With HSE06, we obtain for a Fe<sub>2</sub>PdAl<sub>2</sub>B<sub>2</sub>(100) slab in Cmmm, orthorhombic (7.2 Å film) (remark: doubtful: it includes the strain energy of another functional's geometry) a γ<sub>surf</sub> of 2.40 J/m².

With r2SCAN, we obtain for a HfTiN<sub>2</sub>(11-20) slab in R-3m, rhombohedral (7.7 Å film) a γ<sub>surf</sub> of 2.96 J/m².